First-principles data

| formula | space group | method | remark | result |
|---|---|---|---|---|
| La3Tl3Se2STe3 | Cm | PBEsol | - | directional harmonic mean hole mass ⟨1/m_h*⟩⁻¹ 0.299 m₀; arithmetic mean of the Voigt and Reuss shear moduli 18.14 GPa; Young's modulus (Voigt–Reuss–Hill average) 46.23 GPa; highest Gamma-point phonon wavenumber of the calculated cell 202.5 cm-1; LaTlSeTe–LaTlSTe mixing energy (R3m endmembers as reference) 0.296 meV per atom; ν_VRH 0.274 |
| CdCoSnSe4 | I-4 | HSE06 | not the ground state | directional harmonic mean hole mass ⟨1/m_h*⟩⁻¹ 0.354 m₀; largest local magnetic moment (spin contribution) 2.599 μ_B |
| Cu2CdHfSe2Te2 | Fmm2 | AM05 | doubtful | directional harmonic mean hole mass ⟨1/m_h*⟩⁻¹ 0.620 m₀ |
| Ca3Se2Te | P-3m1 | r²SCAN | - | directional harmonic mean hole mass ⟨1/m_h*⟩⁻¹ 0.448 m₀; arithmetic mean of the Voigt and Reuss shear moduli 32.23 GPa; Young's modulus (Voigt–Reuss–Hill average) 78.81 GPa; C11 87.78 GPa; C12 24.13 GPa |